r2SCAN on HSE06 geometries gives the scandium–vacancy complex (Sc_{Al}–v_{N}) in aluminum nitride (charge +2, spin 1/2, about Cs symmetry, nucleus: N with 4 Al at 1.84 to 1.92 Å, 3.65 Å from the atom with the most spin, mean of 2 alike) (remark: in a test radical the isotropic part was over 25% off the all-electron value) a ¹⁴N isotropic hyperfine coupling constant of 8.20 MHz and a ¹⁴N anisotropic hyperfine constant b (A∥ = a + 2b) of 2.25 MHz.

DD-PBE0 on HSE06 geometries predicts that cadmium on the silicon site (Cd_{Si}) in β-silicon nitride (charge 0, spin 1, about Cs symmetry, nucleus: N with 2 Si at 1.64 to 1.66 Å and 1 Cd at 2.03 Å, 3.41 Å from the atom with the most spin, mean of 2 alike) has a ¹⁴N isotropic hyperfine coupling constant of 1.41 MHz, a ¹⁴N anisotropic hyperfine constant b (A∥ = a + 2b) of 1.28 MHz, a CQ(¹⁴N) of -1.61 MHz and a net unpaired spin inside the atomic Voronoi polyhedron of 0.049 electrons.

r2SCAN on HSE06 geometries gives the oxygen–silicon complex (O_{N}–Si_{B}) in zinc-blende boron nitride (charge +1, spin 1/2, about Cs symmetry, nucleus: N with 4 B at 1.51 to 1.57 Å, 1.51 Å from the atom with the most spin, mean of 2 alike) (remark: this charge is never the stable one; in a test radical the isotropic part was over 25% off the all-electron value) a ¹⁴N isotropic hyperfine coupling constant of 7.39 MHz and a ¹⁴N anisotropic hyperfine constant b (A∥ = a + 2b) of 1.81 MHz.

r2SCAN on HSE06 geometries predicts that K on Ga's site in wurtzite GaN [P63mc] (charge 0, spin 1, about Cs symmetry, nucleus: N with 3 Ga at 1.94 to 1.96 Å and 1 K at 2.35 Å, with the most spin, mean of 2 alike) (remark: in a test radical the isotropic part was over 25% off the all-electron value) has a ¹⁴N isotropic hyperfine coupling constant of 27.1 MHz and a ¹⁴N anisotropic hyperfine constant b (A∥ = a + 2b) of 18.7 MHz.